1. NiP3O9 (space group Pccn, #56): r2SCAN+U minimum P–O interatomic distance 1.48 angstrom, minimum Ni–O interatomic distance 1.87 angstrom
2. RbK2AgO (space group P4/mmm, #123): r2SCAN+rVV10 minimum K–O interatomic distance 2.62 angstrom, minimum Rb–O interatomic distance 2.77 angstrom, minimum Rb–Ag interatomic distance 3.71 angstrom
3. K10Be4O9 (space group P-1): r²SCAN minimum Be–O interatomic distance 1.54 angstrom, minimum K–O interatomic distance 2.59 angstrom
4. LaRhIn (space group C2/m): r²SCAN minimum La–Rh interatomic distance 2.69 angstrom, minimum Rh–In interatomic distance 2.74 angstrom
5. SrPtGe2 (space group Cmcm): r²SCAN minimum Pt–Ge interatomic distance 2.48 angstrom, minimum Sr–Ge interatomic distance 3.30 angstrom
6. K3Rh2IrO6 (space group C2/m): r²SCAN minimum Ir–O interatomic distance 2.09 angstrom, minimum Rh–O interatomic distance 2.09 angstrom, minimum K–O interatomic distance 2.64 angstrom
7. C24H36N10Ni (space group P-1, #2): r2SCAN+rVV10 minimum N–H interatomic distance 1.01 angstrom, minimum C–H interatomic distance 1.08 angstrom, minimum C–N interatomic distance 1.32 angstrom, minimum Ni–N interatomic distance 1.86 angstrom
8. Ca2Ga7Ge (space group P-4m2, #115): r²SCAN distance between nearest gallium atoms 2.44 angstrom, minimum Ga–Ge interatomic distance 2.60 angstrom, minimum Ca–Ga interatomic distance 3.34 angstrom